| formula | space group | case | method | remark | result |
|---|---|---|---|---|---|
| Sc4PtCu2Ga | R-3m, #166 | - | r²SCAN+rVV10 | - | density of states within about 0.2 eV of the Fermi level 0.646 states/eV per atom |
| Fe7Ni | Fm-3m, #225 | - | HSE12s | not the ground state | calculated band gap 0.00 eV |
| Cu2MnSiS3Se | Cm, #8 | - | rev-vdW-DF2+U | - | volume 19.7 Å³/atom |
| Mg2ScPd3 | P4/mmm, #123 | - | BEEF-vdW | - | volume 17.2 Å³/atom |
| FeBr3 | R-3, #148 | at p = 1 GPa | HSE | - | net moment 0.00 μB/atom |
| AgH2OCl | Pmma, #51 | biaxially strained by -2% in the (001) plane | PET-MAD-S 1.6 (machine-learned potential) | - | volume 14.0 Å³/atom |
| Mg2Y2O5 | P63/mmc | - | GGA-PBEsol | without LO-TO splitting | top optical phonon 661 cm-1 |
| NaAgF3 | Pm-3m, #221 | - | GGA-PBEsol | - | transverse speed of sound in a polycrystal 1.781 km/s; elastic Debye temperature 240.9 K; elastic constant C11 118.5 GPa; elastic constant C12 40.54 GPa; elastic constant C44 6.87 GPa |